Computed values

| formula | space group | system | method | remark | result |
|---|---|---|---|---|---|
| Ta3Mg5N8 | R-3m, rhombohedral | neutral O_{i} center, simulation box of 32 atoms | r2SCAN+rVV10 | - | electronic DOS in a window of about ±0.4 eV centered on the Fermi energy 0.148 states/eV per atom |
| ordered Hf2In0.5Ga0.5N | P-6m2, hexagonal | C_{N} center, on 1 of 8 sublattice sites | DFT (PBEsol) | - | electronic DOS in a window of about ±0.4 eV centered on the Fermi energy 0.326 states/eV per atom |
| ordered Zr0.25Ti0.75Fe | P4/mmm, tetragonal | neutral Ti_{Zr} center, simulation box of 32 atoms | r2SCAN meta-GGA | doubtful | electronic DOS in a window of about ±0.4 eV centered on the Fermi energy 0.387 states/eV per atom |
| Ta3HfSiGe | C2, monoclinic | - | HSE06 hybrid DFT | - | electronic DOS in a window of about ±0.4 eV centered on the Fermi energy 0.411 states/eV per atom |
| Y2Co2Ga | P4/mbm | neutral Co vacancy, 30-atom cell | DFT (PBEsol) | doubtful: it relaxed to a cell whose proportions differ from the given one's by over 8% | electronic DOS in a window of about ±0.4 eV centered on the Fermi energy 0.914 states/eV per atom; spin polarization near the Fermi level -9.04 %; net μ_spin per cell 2.984 Bohr magnetons; largest single-site spin moment (m_max) 0.494 Bohr magnetons |
| Mo3TiS2Te6 | Pm, monoclinic | Fe_{Mo} center (next to 2 S and 4 Te), on 1 of 6 sublattice sites | SOGGA11 | - | electronic DOS in a window of about ±0.4 eV centered on the Fermi energy 0.533 states/eV per atom; spin polarization near the Fermi level 8.66 %; net μ_spin per cell 1.644 Bohr magnetons; largest single-site spin moment (m_max) 1.707 Bohr magnetons |
| Ca4Ag16BiSb3 | P-43m | - | OFR2 | - | electronic DOS in a window of about ±0.4 eV centered on the Fermi energy 0.346 states/eV per atom; mixing energy relative to CaAg4Bi and CaAg4Sb in the F-43m structure -0.801 meV per atom |
| ZnPtBa | P6_3/mmc, hexagonal | Cd_{Zn} center, on 1 of 12 sublattice sites | r2SCAN meta-GGA | - | electronic DOS in a window of about ±0.4 eV centered on the Fermi energy 0.416 states/eV per atom |
| ZnAg2Sr | R-3m, rhombohedral | - | HISS | - | electronic DOS in a window of about ±0.4 eV centered on the Fermi energy 0.353 states/eV per atom |
| CuAl5 | P4/mmm | Zn substituting for Al (site 1 of 3), 1 in 20 | HSE06 hybrid DFT | - | electronic DOS in a window of about ±0.4 eV centered on the Fermi energy 0.288 states/eV per atom |
| Nb4TaHfN6 | P-6m2, hexagonal | - | MS-B86bl | - | electronic DOS in a window of about ±0.4 eV centered on the Fermi energy 0.234 states/eV per atom |
| PtIrSr2Si2 | P-4m2, tetragonal | - | DFT-LDA | - | electronic DOS in a window of about ±0.4 eV centered on the Fermi energy 0.427 states/eV per atom |
| Pd7SeTe8 | Cm, monoclinic | widely separated impurity pair | r2SCAN+SOC | - | electronic DOS in a window of about ±0.4 eV centered on the Fermi energy 0.538 states/eV per atom |
| Al6Cu2Ru3Co | I4mm, tetragonal | - | DFT (PBEsol) | doubtful: the average over energy may be far from the value at the Fermi level itself, and can even change the other way | electronic DOS in a window of about ±0.4 eV centered on the Fermi energy 0.355 states/eV per atom |
| AlAu3Ba4 | Pmm2, orthorhombic | neutral O_{i} center, simulation box of 32 atoms | HSEsol | - | electronic DOS in a window of about ±0.4 eV centered on the Fermi energy 0.605 states/eV per atom |
| SnFe8Hf3 | Cm, monoclinic | - | GAM | - | electronic DOS in a window of about ±0.4 eV centered on the Fermi energy 0.610 states/eV per atom; spin polarization near the Fermi level -20.86 %; largest single-site spin moment (m_max) 2.308 Bohr magnetons |